Computed values

1. orthorhombic Ca3GaAl2Sb (space group Imm2), (100) surface, 6.5 Å film: SevenNet-l3i5 (machine-learned potential) surface formation energy 0.58 J/m^2
2. θ-Al2O3, neutral oxygen-site vacancy (VO) (site 1 of 3), 30-atom cell: DFT-PBEsol mean outward relaxation of the nearest neighbours around the defect -0.057 Å, max. displacement of host atoms 0.215 Å
3. ZrPtS2Se2, iodine substituting for sulfur (IS) (next to 1 Pt and 2 Zr) in a sheet, 12.5% I: HSEsol (remark: doubtful) electron affinity χ 5.18 eV
4. GaAl3As3Sb (space group Cm), (010) surface, 8.1 Å film: PBE0@PBE E_vac − E_VBM 5.82 eV